DFT results

MgMoN₂ (P6₃/mmc), (0001)-plane biaxial strain: +1.5%
functional: GGA-PBEsol
frequency of the lowest Γ-point optical mode (negative values denote imaginary frequencies): 118.4 cm-1
average electronic part of the relative permittivity: 11.91
mean long-wavelength refractive index: 3.450

Zn₂In₂N₂SO (Pm)
functional: GGA-PBEsol
frequency of the lowest Γ-point optical mode (negative values denote imaginary frequencies): 67.72 cm-1